First-principles data

Within RPBE, interstitial F in hcp Ru (P6_3/mmc, no. 194) (at the global minimum of its migration energy profile) (remark: the same calculation in PBEsol missed its lab check) is found to have a lowest principal elastic dipole moment (positive sign: defect expands the lattice) of 22.8 eV, a second-largest principal component of the elastic dipole tensor (positive if the defect expands the lattice) of 22.8 eV and a largest eigenvalue of the defect force-dipole tensor (positive when the defect expands the lattice) of 35.5 eV.
Within HSE, a C substitutional on O in α-quartz SiO2 (P3_221, no. 154) (lowest-energy configuration for each charge state) (remark: the supercell may bias an open shell's anisotropy; not checked against measurements) is found to have a P_min (q = 0), lowest principal value of the elastic dipole tensor Pij (P > 0 for expansion) of -0.4 eV, a middle principal value of the elastic dipole tensor Pij at q = 0 (positive = expands the crystal) of 1.3 eV and a largest principal value of the elastic dipole tensor in charge state 0 (positive for lattice expansion) of 6.8 eV.
Interstitial Ir in 4H-SiC (P6_3mc, no. 186) (lowest-energy configuration for each charge state) was studied in HSE (remark: not checked against measurements), where its P_min (q = 0), lowest principal value of the elastic dipole tensor Pij (P > 0 for expansion) equals 25.1 eV, its middle principal value of the elastic dipole tensor Pij at q = 0 (positive = expands the crystal) equals 28.5 eV and its largest principal value of the elastic dipole tensor in charge state 0 (positive for lattice expansion) equals 37.5 eV.
A P vacancy defect paired with interstitial H in zinc-blende InP (F-43m, no. 216) (lowest-energy configuration for each charge state) was studied in r²SCAN, where its P_min (q = 0), lowest principal value of the elastic dipole tensor Pij (P > 0 for expansion) equals -10.7 eV, its middle principal value of the elastic dipole tensor Pij at q = 0 (positive = expands the crystal) equals -8.3 eV and its largest principal value of the elastic dipole tensor in charge state 0 (positive for lattice expansion) equals -0.1 eV.
Bi on Ga's site in beta-Ga2O3 (C2/m) (in its lowest form at each charge) was studied in HSE (remark: the supercell may bias an open shell's anisotropy; not checked against measurements), where its P_min (q = +1, EF at VBM), lowest principal value of the elastic dipole tensor Pij (P > 0 for expansion) equals 13.6 eV, its second-largest principal value of the elastic dipole tensor Pij at q = +1 with the Fermi level at the valence band edge (positive sign for expansion) equals 15.4 eV and its largest principal value of the elastic dipole tensor in charge state +1 with the Fermi level at the VBM (positive for lattice expansion) equals 18.0 eV.
A N vacancy defect in wurtzite AlN (P6_3mc, no. 186) (lowest-energy configuration for each charge state) was studied in HSE (remark: not checked against measurements), where its P_min (q = 0), lowest principal value of the elastic dipole tensor Pij (P > 0 for expansion) equals -3.8 eV, its middle principal value of the elastic dipole tensor Pij at q = 0 (positive = expands the crystal) equals -2.4 eV and its largest principal value of the elastic dipole tensor in charge state 0 (positive for lattice expansion) equals 5.1 eV.
An As substitutional on N paired with a F substitutional on N in wurtzite GaN (P6_3mc, no. 186) (lowest-energy configuration for each charge state) was studied in DD-r2SCAN (remark: not checked against measurements), where its P_min (q = +2, EF at VBM), lowest principal value of the elastic dipole tensor Pij (P > 0 for expansion) equals 23.2 eV, its second-largest principal value of the elastic dipole tensor Pij at q = +2 with the Fermi level at the valence band edge (positive sign for expansion) equals 31.5 eV and its largest principal value of the elastic dipole tensor in charge state +2 with the Fermi level at the VBM (positive for lattice expansion) equals 34.4 eV.
Within HSE, a P substitutional on Si in zircon-type ZrSiO4 (lowest-energy configuration for each charge state) (remark: not checked against measurements) is found to have a P_min (q = +1, EF at VBM), lowest principal value of the elastic dipole tensor Pij (P > 0 for expansion) of -5.5 eV, a second-largest principal value of the elastic dipole tensor Pij at q = +1 with the Fermi level at the valence band edge (positive sign for expansion) of -1.5 eV and a largest principal value of the elastic dipole tensor in charge state +1 with the Fermi level at the VBM (positive for lattice expansion) of -1.5 eV.